Simulation summary

Q: What does DFT (r2SCAN) give for In_{Pd} (site 4 of 4) in Pd9ZrY2 in P4/mmm (1 in 18)?
A: The near-Fermi-level density of states (DOS, window half-width ≈ 0.4 eV) is 0.186 states/eV per atom.

Q: What does MACE-MPA-0 (machine-learned potential) give for Ga6FeY2 in Fm-3m?
A: The atomic volume is 18.3 Å³ per atom.

Task: estimate the DFT (r2SCAN) result for AgScBaS2Se(110) surface in Cmcm (11.5 Å film).
Answer: ionization energy 4.73 eV

Q: What does MS-PBEl give for neutral V_{Bi} in BiPdTi6 in Pm-3 (32-atom cell, from the pure elements) (remark: doubtful: it includes the strain energy of another functional's geometry)?
A: The defect formation enthalpy ΔH_f is 3.48 eV.

Task: estimate the DFT-PBEsol result for the (101) surface of Pt2Ag3 in I4/mmm (8.3 Å film).
Answer: near-Fermi-level density of states (DOS, window half-width ≈ 0.2 eV) 0.570 states/eV per atom

Task: estimate the DFT-PBEsol result for LaRh6Sn4 in P-6m2.
Answer: near-Fermi-level density of states (DOS, window half-width ≈ 0.4 eV) 0.487 states/eV per atom, G_VRH 53.39 GPa, E_VRH 144.4 GPa, stiffness matrix element C11 227.6 GPa, stiffness matrix element C12 137.4 GPa and stiffness matrix element C13 130.8 GPa

Task: estimate the N12-SX result for ZnCd3S2Te2 in P3m1.
Answer: calculated band gap E_g 1.00 eV

Q: What does DFT (LDA) give for N_{O} (next to 2 Ge and 1 Hf) in SnHfGe2O8 in Cmmm (1 in 32)?
A: The total magnetic moment per cell is 1 μ_B and the largest local magnetic moment (spin contribution) is 0.556 μ_B.